Simulation summary

Task: estimate the DD-PBE0 result for oxygen interstitial in a-InGaZnO4 (site of a peroxide dumbbell at defect charge 0, one O lying 1.95 and 2.06 Å from two Zn atoms, its partner 1.90 Å from Ga and 2.32 Å from In) (remark: a learned potential made the glass; not checked against measurements, and a related check on crystals missed; one site in one model).
Answer: charge-state transition level (0/2-) under the CBM 1.13 eV and charge-state transition level (0/2-) referenced to the VBM 2.30 eV